First-principles data

| crystal | symmetry | system | theory | result |
|---|---|---|---|---|
| Al₂RhRu₂Ti | #65 | -1.2% [010] uniaxial strain | HSE06 | D(E) averaged from about 0.2 eV below to about 0.2 eV above EF 0.243 states/eV per atom; total energy per atom referenced to zero strain 1.896 meV atom⁻¹; axial stress under uniaxial loading (tensile positive) -3.722 GPa |
| Ag₃Bi | #59 | - | optB88-vdW | D(E) averaged from about 0.2 eV below to about 0.2 eV above EF 0.340 states/eV per atom |
| LaIr2B2N | I4/mmm | - | PBEsol | D(E) averaged from about 0.2 eV below to about 0.2 eV above EF 0.192 states/eV per atom; G_VRH 99.06 GPa; Young's modulus (Voigt–Reuss–Hill average) 262.0 GPa; elastic tensor component C11 352.8 GPa; elastic tensor component C12 189.5 GPa; elastic tensor component C13 191.7 GPa |
| Nb2W5 | R-3m | - | r²SCAN | D(E) averaged from about 0.2 eV below to about 0.2 eV above EF 0.388 states/eV per atom |